Computed values

The (10-10) surface of Sc3FeGa3Sn2 (space group P-62m) (12.0 Å film) was studied in r²SCAN, where its surface energy equals 1.03 J/m2.

A (100)-oriented surface of SrRuSi$_{3}$ (space group I4mm) (4.2 Å slab) was studied in HSEsol (remark: doubtful: it includes the strain energy of another functional's geometry), where its surface energy equals 1.30 J/m2.

The (11-20) surface of TiNbMo2N4 (space group P-6m2) (5.7 Å film) was studied in BEEF-vdW (remark: doubtful: it includes the strain energy of another functional's geometry), where its surface energy equals 2.43 J/m2.

A (001)-oriented surface of ScMnGe (space group P4/nmm) (13.4 Å slab) was studied in LDA (remark: doubtful: it includes the strain energy of another functional's geometry), where its surface energy equals 1.07 J/m2.

Within r²SCAN, a (100)-oriented surface of ordered In$_{0.4}$Ga$_{0.6}$As$_{0.4}$Sb$_{0.6}$ (space group Imm2) (8.6 Å slab) is found to have a surface energy of 0.52 J/m2.

Within SOGGA, a (110)-oriented surface of Cs$_{2}$Pt$_{3}$Te$_{4}$ (space group Fmmm) (12.1 Å slab) (remark: doubtful: it includes the strain energy of another functional's geometry) is found to have a surface energy of 0.71 J/m2.

Within HSE, a (100)-oriented surface of HfCo$_{4}$As$_{2}$ (space group P4$_{2}$/mnm) (3.5 Å slab) (remark: doubtful: it includes the strain energy of another functional's geometry) is found to have a surface energy of 1.45 J/m2.

A (100)-oriented surface of Sr$_{3}$PdCu (space group P2$_{1}$/m) (14.1 Å slab) was studied in r2SCAN+rVV10, where its surface energy equals 0.64 J/m2.

Within HSE, the (100) surface of TlFeS2 (space group C2/m) (5.0 Å film) (remark: doubtful: it includes the strain energy of another functional's geometry) is found to have a surface energy of -0.54 J/m2.

Within GGA-PBEsol, the (100) surface of SrScAs (space group I4/mmm) (4.4 Å film) is found to have a surface energy of 0.86 J/m2.

Within r²SCAN, a (110)-oriented surface of Ti$_{8}$N$_{3}$O$_{2}$ (space group C2/m) (10.1 Å slab) (remark: doubtful: it includes the strain energy of another functional's geometry) is found to have a surface energy of 2.12 J/m2.

A (111)-oriented surface of Fe$_{3}$As (space group Pm$\bar{3}$m) (8.3 Å slab) was studied in HSE (remark: doubtful: it includes the strain energy of another functional's geometry), where its surface energy equals 1.28 J/m2.